Calculated properties

Formula & Space group & Method & Volume [Å³/atom] \\
\hline
rhombohedral Co$_{2}$Ni$_{3}$ & R$\bar{3}$m, rhombohedral & r2SCAN & 11 \\
rhombohedral Al$_{31}$TaO$_{48}$ & R3, rhombohedral & r2SCAN & 9 \\